Within PET-OMat-S (machine-learned potential), S replacing As (S_{As}) in In₄NPAs₂ [P-42m, No. 111] (sublattice concentration 1/8) is found to have a substitutional energy of -0.90 eV. Within LDA, Ge substituting for P (site 1 of 3) in In2Ga2P3Sb [P3m1] (1 in 12) (remark: doubtful: it includes the strain energy of another functional's geometry) is found to have a substitutional energy of 0.93 eV. Nb replacing Ti (Nb_{Ti}) in Pd₉FeTi₂ [P4/mmm, No. 123] (sublattice concentration 1/8) was studied in PBEsol, where its substitutional energy equals 0.80 eV. Within r2SCAN, Br replacing C (Br_{C}) in GaMo₂C MAX phase [P6₃/mmc, No. 194] (sublattice concentration 1/8) is found to have a substitutional energy of 4.12 eV. Within r2SCAN, Tl substituting for Ge (site 1 of 3) in BaGe2 [Pnma] (1 in 32) is found to have a substitutional energy of 1.07 eV. Ta substituting for Mo (site 3 of 3) in Mo3Rh5 [Amm2] (1 in 12) was studied in PBEsol, where its substitutional energy equals -0.77 eV. Within r2SCAN+SOC, Hg replacing Au (Hg_{Au}) in CoAuS₂ [P2/c, No. 13] (sublattice concentration 1/8) (remark: doubtful: it includes the strain energy of another functional's geometry) is found to have a substitutional energy of 0.28 eV. Within TM, Si substituting for Al (site 2 of 3) in Ga5Al3As8 [R3m] (1 in 9) (remark: doubtful: it includes the strain energy of another functional's geometry) is found to have a substitutional energy of 1.72 eV. Zr replacing W (Zr_{W}) (15-fold site) in pentatungsten trisilicide [C2/c, No. 15] (sublattice concentration 1/20) was studied in AM05 (remark: doubtful: it includes the strain energy of another functional's geometry), where its substitutional energy equals -1.09 eV. Within HSE06, Ga replacing Si (Ga_{Si}) in Sr₅Ge₂Si [I4/mcm, No. 140] (sublattice concentration 1/4) (remark: doubtful: it includes the strain energy of another functional's geometry) is found to have a substitutional energy of 0.42 eV. Cs replacing K (Cs_{K}) in rhombohedral potassium niobate (sublattice concentration 1/9) was studied in r2SCAN (remark: doubtful: it includes the strain energy of another functional's geometry), where its substitutional energy equals 1.43 eV. Zn substituting for Al in Zr2InAl [P4/mmm] (1 in 8) was studied in PET-MAD-S 1.6 (machine-learned potential), where its substitutional energy equals 0.43 eV. Ge substituting for Sn in Cu2HgSnS4 [I-42m] (1 in 4) was studied in PBEsol, where its substitutional energy equals 0.07 eV. As replacing Ni (As_{Ni}) in NiTi₂ [Fd-3m, No. 227] (sublattice concentration 1/8) was studied in MACE-MPA-0 (machine-learned potential), where its substitutional energy equals -1.14 eV. Within PBEsol, Pb replacing Al (Pb_{Al}) in beta-silver aluminate (sublattice concentration 1/8) is found to have a substitutional energy of 6.34 eV. Within PBEsol, Pb substituting for As in TaAs [I41md] (1 in 18) is found to have a substitutional energy of 3.37 eV.